Relaxed structures from a DFT study of Cd on Zn's site at the Te core of the 30° Shockley partial in ZnTe (F-43m)

They can include metastable forms and reference structures, such as a clean host or a free molecule. Learned potentials proposed many of the starting structures, and made any amorphous part.

The defect in the dipole's cell (CdTe288Zn287, charge +3, net moment 0.8 μB), relaxed in r2SCAN:
576
Lattice="23.1802 -21.2111 1.0321 21.8721 21.2111 -1.1864 0 0 17.2967" pbc="T T T"
Zn 14.394 10.994 -0.458
Zn 29.387 11.064 -0.52
Te 29.389 13.697 -0.478
Te 16.928 6.591 -0.397
Zn 19.428 7.476 -0.353
Zn 26.924 7.523 -0.407
Te 19.414 10.126 -0.382
Te 26.906 10.162 -0.426
Zn 21.911 11.017 -0.375
Te 14.423 13.659 -0.446
Zn 16.936 14.53 -0.364
Zn 24.425 14.566 -0.377
Zn 24.512 3.977 -0.262
Te 24.447 6.618 -0.346
Te 21.931 13.667 -0.348
Te 24.484 17.216 -0.297
Zn 19.512 18.086 -0.257
Te 27.246 -0.448 -0.052
Zn 22.214 0.438 -0.055
Zn 29.679 0.508 -0.069
Te 19.732 -0.45 -0.02
Zn 14.791 0.406 0.012
Te 24.947 -3.973 0.124
Zn 19.9 -3.092 0.133
Te 17.413 -3.972 0.219
Zn 27.44 -3.098 0.151
Te 32.59 -3.913 0.277
Te 14.992 -7.488 0.418
Zn 32.571 -6.605 0.365
Zn 12.494 -3.111 0.398
Zn 10.008 -6.64 0.595
Te 10.011 -4.007 0.676
Te 40.177 -4.023 0.747
Zn 35.13 -3.142 0.651
Zn 5.108 -3.087 0.83
Te 42.831 -0.467 0.913
Cd 10.313 0.459 0.95
Te 35.368 -0.454 0.95
Te 5.268 -0.432 0.974
Zn 40.366 0.445 0.964
Zn 2.784 0.464 1.044
Te 40.554 3.087 1.18
Zn 5.494 4.001 1.249
Zn 35.691 4.095 1.334
Te 10.583 3.221 1.383
Te 35.675 6.706 1.409
Zn 8.082 7.518 1.42
Zn 33.176 0.732 1.543
Te 33.182 3.29 1.599
Zn 30.653 7.585 1.614
Te 30.649 10.209 1.628
Zn 13.157 3.914 1.655
Te 13.144 6.578 1.653
Te 28.191 6.652 1.749
Te 15.652 10.116 1.717
Zn 25.651 11.035 1.744
Zn 28.152 14.575 1.702
Zn 28.228 4.02 1.824
Te 20.691 6.598 1.82
Zn 15.653 7.459 1.75
Zn 23.181 7.493 1.813
Te 23.162 10.138 1.786
Zn 18.156 10.998 1.776
Te 18.183 13.653 1.798
Te 25.663 13.681 1.776
Zn 20.685 14.544 1.819
Te 18.264 3.062 1.876
Te 25.781 3.089 1.907
Zn 20.76 3.953 1.907
Te 20.745 17.196 1.896
Zn 23.246 18.106 1.876
Te 23.512 -0.454 2.104
Te 30.975 -0.438 2.119
Zn 18.451 0.427 2.135
Zn 25.976 0.453 2.086
Te 26.155 -18.099 2.269
Zn 21.181 -17.213 2.308
Te 21.184 -3.982 2.287
Te 28.74 -3.96 2.336
Zn 23.67 -3.098 2.27
Te 15.956 -0.466 2.26
Te 21.25 -14.57 2.39
Te 28.747 -14.56 2.378
Zn 23.75 -13.676 2.363
Te 23.777 -11.027 2.393
Zn 18.789 -10.15 2.441
Zn 26.278 -10.146 2.402
Te 18.76 -7.51 2.425
Te 26.275 -7.492 2.376
Zn 21.25 -6.628 2.371
Zn 28.777 -6.625 2.421
Zn 16.164 -3.103 2.388
Zn 31.25 -3.115 2.387
Zn 16.309 -13.663 2.481
Te 16.296 -11.035 2.521
Te 31.295 -11.033 2.475
Zn 33.809 -10.178 2.594
Te 33.829 -7.501 2.553
Zn 13.734 -6.596 2.597
Te 13.668 -3.94 2.627
Zn 11.278 -10.146 2.689
Te 11.258 -7.512 2.741
Zn 36.351 -6.671 2.742
Te 36.403 -4 2.816
Zn 8.822 -3.149 2.896
Zn 38.939 -3.135 2.913
Te 6.318 -3.992 2.981
Te 39.1 -0.472 3.109
Zn 36.669 0.501 3.135
Zn 44.085 0.452 3.082
Te 8.949 -0.499 3.188
Te 1.507 -0.448 3.18
Zn 6.492 0.476 3.17
Te 6.743 3.116 3.418
Zn 39.355 4.004 3.356
Te 36.85 3.122 3.467
Zn 9.265 4.02 3.525
Te 9.327 6.66 3.613
Zn 34.425 7.57 3.593
Te 11.882 10.135 3.748
Zn 31.887 4.127 3.78
Te 31.921 6.732 3.76
Zn 11.863 7.466 3.787
Zn 29.385 11.054 3.806
Te 14.438 2.992 3.919
Te 16.912 6.564 3.931
Zn 26.925 7.521 3.916
Te 19.407 10.114 3.943
Te 26.903 10.159 3.899
Zn 14.394 10.997 3.868
Te 14.422 13.661 3.88
Te 29.383 13.687 3.853
Zn 24.418 14.561 3.948
Te 29.489 3.124 3.991
Zn 16.962 3.909 4.011
Te 24.449 6.619 3.976
Zn 19.416 7.461 3.974
Zn 21.904 11.01 3.95
Te 21.925 13.661 3.976
Zn 16.936 14.531 3.96
Te 24.469 17.21 4.026
Te 22.048 3.077 4.079
Zn 24.52 3.979 4.059
Zn 19.51 18.087 4.065
Zn 22.262 0.44 4.248
Te 19.796 -0.466 4.263
Te 27.246 -0.449 4.269
Zn 29.678 0.506 4.254
Zn 24.909 -17.204 4.434
Te 24.948 -3.974 4.445
Zn 19.934 -3.108 4.445
Te 22.404 -18.112 4.459
Te 24.991 -14.558 4.519
Zn 27.498 -13.671 4.538
Te 22.51 -7.503 4.534
Zn 25.006 -6.626 4.53
Te 17.457 -4.012 4.517
Zn 27.441 -3.099 4.473
Zn 14.815 0.425 4.501
Te 17.523 -14.572 4.628
Zn 20.02 -13.68 4.561
Te 20.031 -11.037 4.595
Te 27.534 -11.018 4.568
Zn 22.527 -10.151 4.557
Zn 30.044 -10.144 4.629
Te 30.058 -7.478 4.599
Zn 17.512 -6.654 4.596
Te 32.589 -3.911 4.601
Zn 15.043 -10.184 4.692
Te 15.027 -7.554 4.692
Zn 32.57 -6.603 4.691
Te 12.536 -11.018 4.83
Zn 10.012 -6.695 4.938
Zn 12.485 -3.252 4.913
Te 10 -4.061 5.049
Zn 35.13 -3.142 4.975
Te 40.175 -4.022 5.072
Zn 5.087 -3.089 5.158
Te 42.832 -0.466 5.232
Te 35.369 -0.454 5.274
Te 5.194 -0.433 5.291
Zn 40.365 0.444 5.287
Zn 2.727 0.473 5.357
Zn 10.047 0.498 5.379
Te 40.552 3.087 5.504
Te 12.448 -0.633 5.618
Zn 5.477 4.009 5.578
Te 10.532 3.086 5.69
Zn 35.691 4.092 5.657
Te 35.675 6.702 5.733
Zn 8.071 7.527 5.771
Zn 33.176 0.73 5.866
Te 33.182 3.288 5.923
Zn 30.65 7.573 5.939
Zn 13.119 3.873 6.008
Te 13.117 6.541 5.977
Te 15.642 10.098 6.039
Te 30.644 10.195 5.953
Zn 28.144 14.568 6.031
Zn 28.229 4.017 6.148
Te 20.699 6.605 6.144
Te 28.188 6.648 6.074
Zn 15.633 7.435 6.075
Zn 23.188 7.496 6.136
Te 23.163 10.14 6.111
Zn 18.147 10.987 6.1
Zn 25.651 11.034 6.069
Te 18.177 13.645 6.122
Te 25.657 13.678 6.101
Zn 20.679 14.539 6.143
Te 18.295 3.063 6.195
Te 25.782 3.088 6.231
Zn 20.783 3.964 6.225
Te 20.737 17.192 6.22
Zn 23.236 18.105 6.2
Te 23.517 -0.452 6.432
Te 30.974 -0.439 6.443
Zn 18.639 0.445 6.436
Zn 25.98 0.452 6.412
Te 16.205 -0.519 6.541
Te 26.139 -18.094 6.595
Zn 21.178 -17.212 6.631
Te 21.195 -3.986 6.614
Zn 23.679 -3.097 6.594
Te 21.248 -14.569 6.714
Te 28.738 -14.554 6.705
Zn 23.748 -13.675 6.686
Te 23.775 -11.027 6.718
Zn 26.276 -10.146 6.727
Te 26.273 -7.491 6.701
Zn 21.256 -6.632 6.696
Zn 28.776 -6.624 6.747
Te 28.739 -3.959 6.661
Zn 16.253 -3.173 6.705
Zn 31.25 -3.115 6.712
Zn 16.31 -13.669 6.805
Te 16.297 -11.043 6.845
Te 31.29 -11.027 6.811
Zn 18.79 -10.16 6.766
Te 18.767 -7.519 6.753
Zn 33.807 -10.177 6.924
Te 33.827 -7.501 6.879
Zn 13.797 -6.817 6.903
Te 13.829 -4.199 6.925
Zn 11.275 -10.182 7.018
Te 11.271 -7.556 7.074
Zn 36.35 -6.671 7.068
Te 36.402 -4 7.141
Zn 8.778 -3.131 7.228
Zn 38.937 -3.134 7.237
Te 6.292 -4.001 7.305
Te 8.771 -0.472 7.432
Te 39.1 -0.472 7.434
Zn 44.07 0.453 7.41
Te 1.489 -0.448 7.509
Zn 6.344 0.503 7.494
Zn 36.669 0.5 7.46
Te 6.716 3.122 7.749
Zn 39.354 4.002 7.682
Te 36.848 3.121 7.793
Zn 9.271 3.96 7.855
Te 9.326 6.613 7.937
Zn 34.426 7.559 7.921
Zn 31.888 4.123 8.106
Te 31.921 6.727 8.086
Zn 11.855 7.447 8.117
Te 11.877 10.119 8.071
Zn 29.389 11.059 8.13
Te 14.496 3.011 8.218
Zn 26.928 7.524 8.241
Te 26.907 10.162 8.223
Zn 14.389 10.988 8.192
Te 14.419 13.653 8.203
Te 29.393 13.692 8.173
Te 29.489 3.123 8.317
Zn 17 3.934 8.33
Te 16.924 6.58 8.251
Te 24.453 6.622 8.301
Zn 19.426 7.471 8.298
Te 19.409 10.12 8.266
Zn 21.906 11.012 8.275
Te 21.922 13.661 8.301
Zn 16.932 14.526 8.284
Zn 24.414 14.558 8.273
Te 22.055 3.08 8.405
Zn 24.526 3.983 8.384
Te 24.457 17.207 8.352
Zn 19.505 18.085 8.391
Te 12.527 -0.668 8.538
Te 19.829 -0.464 8.623
Te 27.247 -0.448 8.596
Zn 14.963 0.429 8.649
Zn 22.288 0.446 8.592
Zn 29.68 0.505 8.58
Te 22.395 -18.111 8.785
Zn 24.899 -17.2 8.763
Te 24.984 -14.555 8.846
Te 24.949 -3.972 8.773
Zn 19.96 -3.108 8.778
Zn 27.441 -3.098 8.799
Zn 20.018 -13.681 8.887
Zn 27.491 -13.67 8.868
Te 20.029 -11.038 8.924
Te 27.53 -11.016 8.896
Zn 22.525 -10.151 8.882
Te 22.51 -7.503 8.863
Te 30.055 -7.475 8.927
Zn 17.525 -6.664 8.929
Zn 25.005 -6.624 8.856
Te 17.491 -4.021 8.869
Te 32.588 -3.911 8.927
Te 17.522 -14.574 8.955
Zn 15.057 -10.219 9.039
Zn 30.039 -10.141 8.963
Zn 32.568 -6.603 9.017
Zn 12.544 -3.316 9.043
Te 15.055 -7.597 9.059
Te 12.542 -11.031 9.16
Zn 10.019 -6.673 9.255
Te 10.027 -4.036 9.338
Zn 35.129 -3.142 9.3
Te 40.172 -4.026 9.396
Zn 5.073 -3.096 9.486
Zn 10.117 0.447 9.528
Te 35.37 -0.454 9.6
Te 42.825 -0.467 9.561
Te 5.149 -0.442 9.634
Zn 40.36 0.446 9.614
Zn 2.694 0.476 9.696
Te 40.548 3.089 9.832
Zn 5.471 4.01 9.916
Te 10.594 3.022 9.994
Zn 35.691 4.09 9.985
Te 35.676 6.699 10.063
Zn 8.078 7.504 10.094
Zn 33.176 0.729 10.195
Te 33.182 3.287 10.25
Zn 13.171 3.846 10.335
Te 13.126 6.524 10.295
Zn 30.653 7.579 10.263
Te 30.65 10.201 10.276
Te 28.192 6.651 10.398
Zn 15.635 7.434 10.398
Te 15.641 10.097 10.363
Te 23.164 10.141 10.434
Zn 18.146 10.988 10.424
Zn 25.653 11.036 10.392
Te 18.175 13.645 10.447
Te 25.662 13.68 10.423
Zn 28.15 14.574 10.351
Te 18.293 3.067 10.52
Zn 20.78 3.962 10.55
Zn 28.231 4.02 10.473
Te 20.7 6.605 10.467
Zn 23.188 7.497 10.46
Zn 20.677 14.538 10.468
Te 20.734 17.191 10.545
Zn 23.232 18.102 10.527
Te 25.785 3.09 10.557
Zn 25.989 0.455 10.744
Te 16.098 -0.484 10.839
Te 23.529 -0.451 10.771
Te 30.972 -0.438 10.771
Zn 18.552 0.435 10.751
Te 26.131 -18.094 10.921
Zn 23.683 -3.097 10.926
Zn 21.174 -17.21 10.959
Te 21.244 -14.567 11.043
Te 28.735 -14.555 11.032
Zn 23.743 -13.673 11.014
Te 23.771 -11.024 11.046
Te 26.27 -7.489 11.029
Zn 21.259 -6.63 11.027
Te 21.201 -3.984 10.953
Te 28.736 -3.956 10.988
Zn 16.212 -3.133 11.005
Zn 31.248 -3.114 11.037
Zn 16.314 -13.68 11.14
Te 31.292 -11.044 11.132
Zn 18.793 -10.158 11.098
Zn 26.272 -10.144 11.054
Te 18.772 -7.519 11.093
Zn 28.772 -6.62 11.073
Te 16.306 -11.057 11.192
Zn 33.805 -10.184 11.246
Te 33.827 -7.506 11.202
Zn 13.786 -6.715 11.208
Te 13.772 -4.094 11.204
Zn 11.281 -10.164 11.338
Te 11.278 -7.537 11.388
Zn 36.349 -6.675 11.391
Te 36.402 -4.003 11.465
Zn 8.803 -3.101 11.529
Te 6.313 -3.996 11.616
Zn 38.937 -3.136 11.563
Te 8.86 -0.46 11.657
Zn 44.059 0.453 11.742
Te 1.475 -0.452 11.846
Te 39.101 -0.474 11.762
Zn 6.418 0.478 11.779
Zn 36.671 0.5 11.787
Zn 39.354 4.005 12.014
Te 6.74 3.106 12.062
Te 36.85 3.121 12.121
Zn 9.309 3.912 12.165
Te 9.34 6.581 12.249
Zn 34.425 7.572 12.245
Zn 31.887 4.128 12.431
Te 31.922 6.733 12.41
Zn 11.862 7.439 12.433
Te 11.879 10.113 12.391
Te 26.908 10.162 12.546
Zn 14.389 10.987 12.515
Zn 29.389 11.063 12.452
Te 14.42 13.653 12.527
Te 29.395 13.694 12.494
Te 12.413 -0.622 12.598
Te 14.498 3.013 12.554
Te 29.489 3.125 12.643
Te 16.925 6.584 12.575
Te 24.452 6.621 12.625
Zn 19.426 7.473 12.62
Zn 26.928 7.525 12.564
Te 19.411 10.123 12.59
Zn 21.908 11.014 12.598
Te 21.926 13.664 12.624
Zn 16.932 14.527 12.609
Zn 24.419 14.561 12.594
Te 22.05 3.081 12.73
Zn 16.99 3.935 12.655
Zn 24.521 3.981 12.708
Te 24.469 17.209 12.672
Zn 19.509 18.084 12.72
Te 19.794 -0.458 12.931
Te 27.245 -0.446 12.931
Zn 22.26 0.444 12.91
Zn 29.678 0.507 12.909
Zn 14.766 0.386 12.984
Te 22.394 -18.112 13.111
Zn 24.898 -17.201 13.09
Te 24.947 -3.97 13.107
Zn 19.928 -3.1 13.1
Zn 27.439 -3.096 13.128
Te 24.984 -14.556 13.171
Zn 20.018 -13.677 13.218
Zn 27.491 -13.67 13.193
Te 27.531 -11.016 13.219
Zn 22.523 -10.148 13.213
Te 22.507 -7.499 13.196
Te 30.057 -7.476 13.247
Zn 25.003 -6.623 13.185
Te 17.453 -3.993 13.183
Te 32.588 -3.912 13.249
Te 17.522 -14.571 13.294
Te 20.028 -11.034 13.258
Zn 30.041 -10.142 13.277
Zn 17.508 -6.635 13.251
Zn 32.569 -6.604 13.339
Zn 15.047 -10.182 13.358
Te 15.033 -7.557 13.365
Zn 12.502 -3.108 13.366
Te 12.538 -11.017 13.485
Zn 10.021 -6.66 13.567
Te 10.03 -4.034 13.643
Zn 35.129 -3.143 13.624
Te 40.174 -4.026 13.722
Zn 5.089 -3.094 13.796
Zn 10.33 0.383 13.841
Te 35.368 -0.454 13.924
Te 42.83 -0.469 13.897
Te 5.186 -0.439 13.926
Zn 40.364 0.442 13.943
Zn 2.721 0.473 14.011
Te 40.553 3.085 14.158
Zn 5.49 4.001 14.226
Te 10.601 3.015 14.334
Zn 35.693 4.098 14.309
Te 35.675 6.71 14.387
Zn 8.083 7.51 14.389
Zn 33.179 0.734 14.518
Te 33.183 3.292 14.574
Zn 13.151 3.863 14.645
Te 13.13 6.54 14.62
Zn 30.651 7.582 14.587
Te 30.647 10.205 14.601
Te 28.189 6.651 14.723
Zn 15.639 7.442 14.72
Te 15.646 10.105 14.687
Zn 18.151 10.992 14.748
Zn 25.653 11.035 14.716
Te 25.661 13.679 14.746
Zn 28.148 14.572 14.669
Te 18.285 3.07 14.845
Zn 28.226 4.019 14.798
Te 20.699 6.606 14.791
Zn 23.188 7.497 14.784
Te 23.165 10.141 14.758
Te 18.181 13.649 14.771
Zn 20.684 14.542 14.792
Te 25.778 3.089 14.883
Zn 20.772 3.963 14.875
Te 20.747 17.195 14.87
Zn 23.249 18.106 14.852
Te 16.068 -0.465 15.141
Te 23.497 -0.449 15.099
Te 30.978 -0.437 15.095
Zn 18.524 0.434 15.063
Zn 25.965 0.453 15.07
Te 26.146 -18.096 15.24
Zn 21.178 -17.213 15.286
Te 28.743 -14.56 15.349
Zn 23.748 -13.676 15.34
Te 21.175 -3.973 15.279
Te 28.741 -3.958 15.311
Zn 16.171 -3.106 15.329
Zn 23.663 -3.093 15.251
Te 21.249 -14.571 15.367
Te 23.776 -11.027 15.37
Te 31.294 -11.039 15.445
Zn 18.782 -10.139 15.423
Zn 26.277 -10.145 15.377
Te 18.75 -7.497 15.419
Te 26.274 -7.491 15.352
Zn 21.243 -6.62 15.353
Zn 28.777 -6.622 15.395
Zn 31.251 -3.114 15.361
Zn 16.306 -13.649 15.468
Te 16.288 -11.018 15.522
Te 33.828 -7.505 15.524
Zn 13.77 -6.676 15.519
Te 13.73 -4.062 15.502
Zn 33.808 -10.183 15.565
Zn 11.274 -10.149 15.663
Te 11.267 -7.521 15.714
Zn 36.35 -6.674 15.714
Te 36.402 -4.002 15.788
Zn 8.796 -3.116 15.815
Te 6.307 -4.001 15.939
Zn 38.937 -3.136 15.887
Te 8.877 -0.488 15.881
Te 39.097 -0.474 16.086
Zn 44.091 0.45 16.067
Zn 6.452 0.475 16.078
Zn 36.668 0.501 16.109
Te 1.515 -0.449 16.175
Zn 39.354 4.005 16.332
Te 6.75 3.108 16.383
Te 36.849 3.122 16.442
Zn 9.298 3.968 16.449
Te 9.336 6.626 16.559
Zn 34.426 7.581 16.569
Te 31.923 6.738 16.734
Te 11.882 10.128 16.716
Zn 31.888 4.132 16.754
Zn 11.866 7.457 16.752
Te 14.489 3.028 16.878
Te 12.48 -0.644 16.985
Te 29.49 3.127 16.965
Zn 16.98 3.942 16.975
Te 22.037 3.077 17.057
Te 22.406 -18.114 17.434
Zn 24.912 -17.207 17.412
Te 24.992 -14.56 17.494
Zn 20.02 -13.677 17.536
Zn 27.5 -13.674 17.513
Te 27.536 -11.02 17.541
Zn 22.526 -10.149 17.531
Te 22.509 -7.501 17.51
Zn 25.004 -6.624 17.504
Te 17.524 -14.571 17.605
Te 20.03 -11.034 17.571
Zn 30.045 -10.146 17.598
Te 30.059 -7.479 17.57
Zn 17.485 -6.616 17.581
Zn 15.031 -10.127 17.693
Te 12.536 -11.005 17.807
